ZrNiGe in Pnma, (001) surface, ending in Ni over Ge by r2SCAN → average surface stress (fxx + fyy)/2 (positive in tension) 1.5 N/m